Simulation summary

Task: estimate the DFT-r2SCAN result for Dy<sub>2</sub>Ni<sub>3</sub>B<sub>6</sub> (Cmmm).
Answer: heat of formation -0.62 eV per atom